First-principles data

NaCl-type InTe, (001) in-plane biaxial strain of -1% by SevenNet-0 (machine-learned potential) → energy relative to the unstrained cell 1.367 meV/atom, mean in-plane stress, positive in tension -0.720 GPa
GeSc2Se2Te2 (Pmm2), +1.5% biaxial strain in the (010) plane, other dimensions held by SevenNet-0 (machine-learned potential) → energy relative to the unstrained cell 3.822 meV/atom, mean in-plane stress, positive in tension 1.403 GPa